Q: What does DFT-LDA give for the (110) surface of B2 PdCu (Pm-3m) (12.8 Å film)?
A: The work function is 5.41 eV.

Task: estimate the GGA-PBE result for a neutral Si vacancy (site 3 of 4) in GeSi2 (P-1) (24-atom cell, Ge-rich).
Answer: defect formation energy 2.24 eV

Q: What does PBEsol+D3(BJ) give for zinc-blende indium mononitride?
A: The calculated gap between filled and empty levels is 0.000 eV.

Task: estimate the DFT-LDA result for the thallium gallium ditelluride(101) surface (I4/mcm, no. 140) (slab thickness = 7.9 Å).
Answer: electron affinity 4.17 eV